First-principles data

triclinic C<sub>4</sub>N<sub>5</sub>Te<sub>3</sub> in P-1, #2 by vdW-DF2 (remark: doubtful: it includes the strain energy of another functional's geometry) -> ΔE<sub>f</sub> 0.59 eV atom⁻¹
rhombohedral O<sub>6</sub>PbSn<sub>2</sub>Zn in R3, #146 by LDA (remark: doubtful: it includes the strain energy of another functional's geometry) -> ΔE<sub>f</sub> -1.56 eV atom⁻¹
monoclinic Ca<sub>2</sub>SiTe<sub>4</sub> in P2<sub>1</sub>/m, #11 by HSE06 -> ΔE<sub>f</sub> -0.99 eV atom⁻¹
tetragonal InPd<sub>5</sub>Zr in P4/mmm, #123 by PBEsol -> ΔE<sub>f</sub> -0.64 eV atom⁻¹
hexagonal Cu<sub>6</sub>InPt in P-6m2, #187 by PBEsol -> ΔE<sub>f</sub> -0.06 eV atom⁻¹
trigonal CrSe<sub>8</sub>Ti<sub>3</sub> in P-3m1, #164 by r2SCAN+rVV10 -> ΔE<sub>f</sub> -1.15 eV atom⁻¹
LaHgPb in P63mc by OFR2 (remark: doubtful: it includes the strain energy of another functional's geometry) -> ΔE<sub>f</sub> -0.54 eV atom⁻¹
orthorhombic Co<sub>3</sub>Pd in Pmmn, #59 by SevenNet-l3i5 (machine-learned potential) -> ΔE<sub>f</sub> 0.06 eV atom⁻¹
orthorhombic Au<sub>3</sub>Pd<sub>4</sub>V in Fmmm, #69 by MS1 (remark: doubtful: it includes the strain energy of another functional's geometry) -> ΔE<sub>f</sub> -0.22 eV atom⁻¹
tetragonal CrMn<sub>8</sub>Ta<sub>6</sub>V in I4/mmm, #139 by PET-OMat-S (machine-learned potential) -> ΔE<sub>f</sub> -0.21 eV atom⁻¹
monoclinic CrRbSe<sub>2</sub> in C2/c, #15 by HSE06 (remark: doubtful: it relaxed to a cell whose proportions differ from the given one's by over 8%) -> ΔE<sub>f</sub> -0.92 eV atom⁻¹
tetragonal Al<sub>5</sub>Pt<sub>2</sub>Ti in I4/mmm, #139 by vdW-DF-cx -> ΔE<sub>f</sub> -0.69 eV atom⁻¹
tetragonal Al<sub>5</sub>Ni<sub>2</sub>Ta in I4/mmm, #139 by AM05 (remark: doubtful: it includes the strain energy of another functional's geometry) -> ΔE<sub>f</sub> -0.48 eV atom⁻¹
Zr6SiP2 in P-62m by r2SCAN -> ΔE<sub>f</sub> -1.05 eV atom⁻¹
Y3ZrAs4 in Cmmm by optB86b-vdW -> ΔE<sub>f</sub> -1.50 eV atom⁻¹
cubic CuPo in F-43m, #216 by RPA@r2SCAN -> ΔE<sub>f</sub> 0.14 eV atom⁻¹
orthorhombic As<sub>4</sub>Ga<sub>5</sub>N in Imm2, #44 by revTPSS (remark: doubtful: it includes the strain energy of another functional's geometry) -> ΔE<sub>f</sub> -0.22 eV atom⁻¹
Ag10Au2In3Sn in Pmmm by BEEF-vdW (remark: doubtful: it includes the strain energy of another functional's geometry) -> ΔE<sub>f</sub> -0.01 eV atom⁻¹
rhombohedral AsI<sub>6</sub>InK<sub>2</sub> in R3, #146 by PBEsol -> ΔE<sub>f</sub> -0.92 eV atom⁻¹
orthorhombic BIn<sub>3</sub>P<sub>4</sub> in Amm2, #38 by PBEsol -> ΔE<sub>f</sub> 0.02 eV atom⁻¹
monoclinic Ag<sub>7</sub>Ni in C2/m, #12 by r2SCAN+rVV10 -> ΔE<sub>f</sub> 0.10 eV atom⁻¹
rhombohedral LiO<sub>3</sub>Ru in R-3, #148 by r2SCAN+rVV10 (remark: doubtful: it includes the strain energy of another functional's geometry) -> ΔE<sub>f</sub> -1.44 eV atom⁻¹
tetragonal Hf<sub>3</sub>NiRh<sub>2</sub> in P4/mmm, #123 by RPA@PBEsol (remark: doubtful: it includes the strain energy of another functional's geometry) -> ΔE<sub>f</sub> -0.70 eV atom⁻¹
rhombohedral Cl<sub>6</sub>InNa<sub>3</sub> in R3, #146 by PBEsol -> ΔE<sub>f</sub> -1.57 eV atom⁻¹